Calculated properties

| crystal | case | theory | remark | result |
|---|---|---|---|---|
| stepped Si(001)-(2×1) with nonrebonded SB steps, H-terminated except at the reaction site | reaction SiH2Cl2(g) → SiH2Cl* + Cl* (dissociative adsorption) at two neighbouring atoms of a step's edge (bare Si and bare Si), 4.73 nm² cell | RPBE//r2SCAN+rVV10 | not checked against measurements | adsorption energy before reaction (negative if bound) 0.26 eV; reaction energy (from the separated reactants to the product) -1.38 eV |
| OH-terminated α-quartz SiO2(0001) (9.7 geminal silanols/nm²) | etch step (*O)2Si(OH)2 + HF(g) → (*O)2SiF(OH) + H2O(g) (HF replacing OH), 1.44 nm² cell | ωB97M-V//r2SCAN+rVV10 with a CCSD(T) cluster correction | not checked against measurements | adsorption energy before reaction (negative if bound) -0.44 eV; reaction energy (from the separated reactants to the separated products) -0.01 eV; reaction energy (from the separated reactants to the adsorbed products, before desorption) -0.47 eV; desorption energy of the gaseous product 0.46 eV |